First-principles data

Formula  Symmetry  System  Method  Remark  Result  observed
YNbO4  #4  (100) surface plane, 5.1 Å thick film  PBE  -  CBM depth below vacuum 4.07 eV  -
TiNiSi2  #123  -  PBEsol  -  B_0 171 GPa  -
Li2O  #166  Cd_Li defect, +1.6% biaxial strain in the (111) plane, 1/16 doping  PBEsol+D3(BJ)  doubtful: it includes the strain energy of another functional's geometry  substitution energy E_sub 5.16 eV  -
Ta2NbGe6  #21  vanadium dopant on a tantalum site, 1 out of 8  LDA  doubtful: it includes the strain energy of another functional's geometry  substitution energy E_sub 0.31 eV  -
TaRu3  #221  -  WC  -  near-Fermi-level density of states (DOS, window half-width ≈ 0.4 eV) 1.112 states/eV per atom  -
In3GaTe2Se2  P3m1  Sb substituting for Se (next to 3 Ga), 1 in 8  PBE+D3(BJ)  -  substitution energy E_sub 1.14 eV  -
CoRu3  Pm-3m  -  r2SCAN  -  near-Fermi-level density of states (DOS, window half-width ≈ 0.4 eV) 1.097 states/eV per atom  -
Ni  -  V_Ni^{0} defect, 27-atom supercell, referenced to the pure elements  MEAM (force field)  -  formation energy 1.51 eV  Ni (Fm-3m): vacancy formation energy 1.6 eV (monovacancy formation enthalpy, quenching)
Zn2In2Se3S  #123  -  r2SCAN+rVV10  -  heat of formation -0.56 eV atom⁻¹  -
RuPt4  #139  (110) surface plane, 7.8 Å thick film  PET-MAD-S 1.6 (machine-learned potential)  -  surface formation energy 2.15 J/m^2  -
SrCa5SnGeO2  #38  -  PBE  doubtful: it includes the strain energy of another functional's geometry  heat of formation -1.53 eV atom⁻¹  -
FeNiGe2  #31  (010) surface plane, 5.5 Å thick film  PET-OMat-S (machine-learned potential)  -  surface formation energy 1.76 J/m^2  -
YB6  #221  -  LDA  -  lattice parameter a 4.041 Å; density 3.869 g cm⁻³; average nearest-neighbour interatomic distance 1.802 Å; shortest interatomic distance 1.608 Å  a = 4.07 Å (D2_1 (CaB6 type)), density 3.72 g/cm³ (288 K)
TiIrO4  Cmmm  (010) surface, 6.5 Å film  PBE  -  near-Fermi-level density of states (DOS, window half-width ≈ 0.2 eV) 0.651 states/eV per atom  -
In3NP2  #6  C_N defect (site 2 of 2), 1 out of 4  MACE-MPA-0+D3(BJ) (machine-learned potential)  -  substitution energy E_sub 1.78 eV  -
SnZnS2  -  two-dimensional structure  PBE  -  calculated maximum gap around the Fermi energy 1.751 eV; calculated HOMO-LUMO gap 1.751 eV  -
Ca6SnGeO2  #225  -  LDA (VWN)  -  calculated E_g 0.00 eV  -
delafossite LaCuO2  #166  (11-20) surface plane, 9.5 Å thick film  PBEsol  -  CBM depth below vacuum 1.57 eV  -
fluorite-type CoSi2  #225  Zn_Co defect, 1 out of 8  AM05  -  near-Fermi-level density of states (DOS, window half-width ≈ 0.4 eV) 0.241 states/eV per atom  -
Al5GaAs6  #157  -  HSE06@PBE  -  calculated smallest direct gap 2.081 eV  -
ScIn3O6  #146  -  MACE-MPA-0+D3(BJ) (machine-learned potential)  -  arithmetic mean of the Voigt and Reuss shear moduli 66.20 GPa; Young's modulus (Voigt–Reuss–Hill average) 174.9 GPa; elastic stiffness constant C11 274.3 GPa; elastic stiffness constant C12 141.7 GPa; elastic stiffness constant C13 110.0 GPa; elastic stiffness constant C33 214.8 GPa  -
GaP  #166  (0001) surface plane, 19.3 Å thick film  PBE  -  work function Φ 4.54 eV  GaP (F-43m): work function 4.7 eV
AlPS4  #82  (100) surface plane, 8.3 Å thick film  PBEsol  -  average nearest-neighbour interatomic distance 2.081 Å; slab thickness between the outermost nuclei 8.113 Å; shortest interatomic distance 1.915 Å  -
Na6B2Se5S  #1  -  PBEsol  -  effective mass of electrons 1.30 m_0  -
1H-CaAlSi  -  -  PBEsol  doubtful: it includes the strain energy of another functional's geometry  heat of formation -0.40 eV atom⁻¹  -
GaAlAsSb  #25  -  PBEsol  -  lattice parameter a 4.179 Å; unit cell dimension b 4.179 Å; unit-cell parameter c 5.909 Å  -
CoNiB  Ima2  (010) surface, 4.9 Å film  PBEsol  -  net magnetic moment μ 0.22 Bohr magnetons per atom  -
L12 PtFe3  Pm-3m  (111) surface, 4.3 Å film  MACE-MPA-0 (machine-learned potential)  -  surface formation energy 1.79 J/m^2  -
Cs2SnBrClI4  I4mm  -  PBEsol  doubtful: the gap is so narrow that the bands may be inverted  effective mass of electrons 0.25 m_0  -
CsRbO6Cl2  #160  -  PBE+D3(BJ)  -  effective mass of electrons 1.57 m_0  -
LuNbO4  #141  (110) surface plane, 5.0 Å thick film  r2SCAN  -  CBM depth below vacuum 3.48 eV  -
ordered MoS0.5Se1.5  #156  N_S defect, 1 out of 4  r2SCAN+D3(BJ)  -  substitution energy E_sub 1.88 eV  -